Computed values

[r2SCAN+rVV10] tetragonal Th4AuAs3 (#139), (100) surface: γ_surf = 1.11 J m⁻²
[r2SCAN] ZnGa2S4 (P-3m1), (11-21) surface (remark: perhaps lowered by a distortion): γ_surf = 0.13 J m⁻²
[r2SCAN] tetragonal Zr2TaW2C3 (#139), (112) surface: γ_surf = 2.69 J m⁻²
[r2SCAN] tetragonal LuMn2Al4 (#139), (110) surface: γ_surf = 1.40 J m⁻²
[r2SCAN+rVV10] LiBa2BiO (P4/mmm), (101) surface: γ_surf = 0.45 J m⁻²
[r2SCAN+rVV10] monoclinic Cs8MoAs14O4 (#5), (001) surface: γ_surf = 0.21 J m⁻²
[r2SCAN+U] monoclinic Cu2NiCl6 (#12), (60-1) surface: γ_surf = 0.09 J m⁻²
[r2SCAN+rVV10] monoclinic K3TiMn2Sb3Te (#8), (010) surface: γ_surf = 0.51 J m⁻²
[r2SCAN+U] Ba2Fe3O6(O2) (C2), (100) surface (remark: perhaps lowered by a distortion): γ_surf = 0.68 J m⁻²
[r2SCAN] tetragonal Ba3CdZnSc2As2O5 (#119), (100) surface: γ_surf = 0.88 J m⁻²
[r2SCAN] orthorhombic CsAuHg (#62), (100) surface: γ_surf = 0.20 J m⁻²
[r2SCAN+U] LiNi2Fe3O4(BO3)2 (Pbam), (101) surface (remark: may be polar): γ_surf = 1.16 J m⁻²
[PBEsol] orthorhombic BaB5O4 (#31), (010) surface: γ_surf = 1.40 J m⁻²
[r2SCAN] monoclinic HB3O5 (#4), (101) surface: γ_surf = 0.46 J m⁻²
[r2SCAN] cubic FrRb2As (#225), (331) surface (remark: perhaps lowered by a distortion): γ_surf = 0.22 J m⁻²
[r2SCAN] orthorhombic Cs2CuNbS4 (#44), (110) surface: γ_surf = 0.12 J m⁻²
[r2SCAN] EuGe2-type SrGe2, (02-21) surface: γ_surf = 0.70 J m⁻²
[r2SCAN] Ba2Mn2O5 (C2), (101) surface: γ_surf = 1.00 J m⁻²
[r2SCAN] monoclinic Ta4Mn5CoAl2 (#12), (11-3) surface: γ_surf = 2.59 J m⁻²
[r2SCAN] beta-TeO3, (01-12) surface: γ_surf = 1.36 J m⁻²
[r2SCAN] orthorhombic Cu4SiTe4 (#17), (111) surface (remark: perhaps lowered by a distortion): γ_surf = 0.15 J m⁻²
[r2SCAN] tetragonal Mn3Co (#123), (100) surface: γ_surf = 1.99 J m⁻²
[r2SCAN] tetragonal CoGa2 (#123), (100) surface: γ_surf = 1.24 J m⁻²
[r2SCAN+rVV10] monoclinic NbVSe6 (#6), (101) surface: γ_surf = 0.20 J m⁻²
[r2SCAN+rVV10] trigonal Cr2Mn (#164), (10-10) surface: γ_surf = 2.22 J m⁻²
[r2SCAN] rhombohedral ordered Hf0.5Ti0.5Mn2 (#160), (12-32) surface: γ_surf = 2.13 J m⁻²
[r2SCAN+rVV10] Ra2Ba4Au3Sb3 (P-3m1), (0001) surface: γ_surf = 0.56 J m⁻²
[r2SCAN] orthorhombic VFe2B4 (#71), (101) surface: γ_surf = 2.47 J m⁻²
[r2SCAN+rVV10] tetragonal Hg2SnS4 (#111), (100) surface: γ_surf = 0.36 J m⁻²
[r2SCAN] orthorhombic HfCrP (#62), (013) surface: γ_surf = 2.04 J m⁻²
[r2SCAN] hexagonal ScMgCF (#186), (20-21) surface (remark: may be polar): γ_surf = 1.38 J m⁻²
[r2SCAN+rVV10] cubic SiF4 (#217), (100) surface: γ_surf = 0.13 J m⁻²